DFT results

Task: estimate the LAK ΔSCF on r2SCAN geometries result for the nearest metal to an H on metal at an O vacancy holding two H (charge +2) in amorphous InGaZnO4 (remark: not checked against measurements; a learned potential made the glass; some sites include a lasting rearrangement of the glass).
Answer: Ga 2p XPS BE shift variability between sites where the probed atom is Ga (1 SD, n = 6) 0.20 eV and Zn 2p XPS BE shift variability between sites where the probed atom is Zn (1 SD, n = 5) 0.44 eV